First-principles data

the reaction SiH(CH3)3* → Si(CH3)3* + H* on Ir(111) precovered with 7.8 Cl per nm², 1.03 nm² cell; r2SCAN+rVV10//rev-vdW-DF2 (remark: the same calculation in rev-vdW-DF2 missed its lab check on clean surfaces' barriers; the search may have missed a lower arrangement of the layer); activation energy from the adsorbed reactant: 0.26 eV
loss of one H atom from adsorbed N$_{2}$H$_{4}$ to the Rh(211) surface, leaving NH$_{2}$NH* and H*, at a CH$_{2}$CHCH$_{2}$ precoverage of 2.8 per nm², surface cell area 1.07 nm²; optB88-vdW//rev-vdW-DF2 (remark: the same calculation in rev-vdW-DF2 missed its lab check on clean surfaces' barriers); activation energy from the adsorbed reactant: 0.75 eV; transition-state destabilisation relative to the clean surface, both energies referenced to the gas (positive = less stable): 0.45 eV
loss of one H atom from adsorbed CH$_{3}$CH(CH$_{3}$)OH to the Mo(110) surface, leaving CH$_{3}$CH(CH$_{3}$)O* and H*, at a (CH$_{3}$)$_{3}$CN precoverage of 2.9 per nm², surface cell area 1.75 nm²; r2SCAN+rVV10//rev-vdW-DF2 (remark: the same calculation in rev-vdW-DF2 missed its lab check on clean surfaces' barriers); activation energy from the adsorbed reactant: 0.16 eV
loss of one H atom from adsorbed HCHO to the Ru(0001) surface, leaving HCO* and H*, at a CH$_{2}$CHCHCH$_{2}$ precoverage of 2.0 per nm², surface cell area 1.02 nm²; optB88-vdW//rev-vdW-DF2 (remark: the same calculation in rev-vdW-DF2 missed its lab check on clean surfaces' barriers); activation energy from the adsorbed reactant: 0.30 eV; transition-state destabilisation relative to the clean surface, both energies referenced to the gas (positive = less stable): -0.02 eV